DFT results

* Cu2 Hg1 S3 Sn1 Te1 in Cm: GW (G0W0@HSE06) Z_VBM 0.72, spectral weight of the quasiparticle peak at the CBM 0.76
* C28H26N4O10S2 in P-1: r2SCAN+rVV10 nearest-neighbour bond length d(H–O) 0.97 angstrom, nearest-neighbour bond length d(C–H) 1.08 angstrom, nearest-neighbour bond length d(C–O) 1.23 angstrom, nearest-neighbour bond length d(C–N) 1.32 angstrom, NN C–C separation 1.37 angstrom, nearest-neighbour bond length d(C–S) 1.72 angstrom